First-principles data

| Crystal | System | Functional | Remark | E_seg(L9→L1), that site's H going to ½ H2(g), negative if favourable [eV] |
|---|---|---|---|---|
| Si(001)-(2×1)-H surface with the in-plane lattice strained −1.5% from its unstrained value | neutral Bi atom on Si's site, A = 2.29 nm² per surface cell | RPBE//r2SCAN+rVV10 | r2SCAN+rVV10 missed its lab check | -1.91 |